monoclinic Ti3TaNbC4N [No. 8]
functional: r2SCAN
calculated bandgap energy: 0.00 eV

tetragonal Li2Mg12InGaS16 [No. 123]
functional: HSE06
calculated bandgap energy: 2.63 eV

orthorhombic LiTlMg2Zn4S8 [No. 31]
functional: HSE06
calculated bandgap energy: 2.65 eV

cubic Li3YN2 [No. 206]
functional: HSE06
calculated bandgap energy: 3.02 eV